Calculated properties

At the DFT (r2SCAN) level, SrMg5Ge2 (Immm, orthorhombic) shows an absorptive part ε2 of the interband dielectric function averaged from 800 to 2500 nm of 22.
At the DFT (r2SCAN) level, ZrRhSn (P-62m, hexagonal) shows an absorptive part ε2 of the interband dielectric function averaged from 800 to 2500 nm of 19.
At the DFT (r2SCAN) level, La2ScAu3Ge4 (P-4m2) shows an absorptive part ε2 of the interband dielectric function averaged from 800 to 2500 nm of 28.
According to DFT (r2SCAN), Co2ZnGa (P4/mmm, tetragonal) has an absorptive part ε2 of the interband dielectric function averaged from 800 to 2500 nm of 29.
According to r2SCAN+rVV10, Hg4I (C2/m, monoclinic) has an absorptive part ε2 of the interband dielectric function averaged from 800 to 2500 nm of 12.
According to DFT (r2SCAN), Ti3VGe2C2 (P3m1, trigonal) has an absorptive part ε2 of the interband dielectric function averaged from 800 to 2500 nm of 29.
At the DFT (r2SCAN) level, Sr2Pd3AuSi4 (P-4m2) shows an absorptive part ε2 of the interband dielectric function averaged from 800 to 2500 nm of 24.
At the DFT (r2SCAN) level, Ag2Au8Bi (C2/m) shows an absorptive part ε2 of the interband dielectric function averaged from 800 to 2500 nm of 55.
According to DFT (r2SCAN), Sc4CS (Imma, orthorhombic) has an absorptive part ε2 of the interband dielectric function averaged from 800 to 2500 nm of 22.
At the DFT (r2SCAN) level, TiW4Cr (C2/m, monoclinic) shows an absorptive part ε2 of the interband dielectric function averaged from 800 to 2500 nm of 48.
At the DFT (r2SCAN) level, La3Al2Sn4 (C2/m, monoclinic) shows an absorptive part ε2 of the interband dielectric function averaged from 800 to 2500 nm of 31.
According to DFT (r2SCAN), ScPd2Au6 (C2/m, monoclinic) has an absorptive part ε2 of the interband dielectric function averaged from 800 to 2500 nm of 35.
At the DFT (r2SCAN) level, Nb6C2N (P-3m1, trigonal) shows an absorptive part ε2 of the interband dielectric function averaged from 800 to 2500 nm of 45.
According to DFT (r2SCAN), Ta2NbC2 (C2/c, monoclinic) has an absorptive part ε2 of the interband dielectric function averaged from 800 to 2500 nm of 24.
According to DFT (r2SCAN), Hf2CoIr (P4/mmm, tetragonal) has an absorptive part ε2 of the interband dielectric function averaged from 800 to 2500 nm of 23.
At the DFT (r2SCAN) level, Ca3Mg4Ga4 (Immm) shows an absorptive part ε2 of the interband dielectric function averaged from 800 to 2500 nm of 25.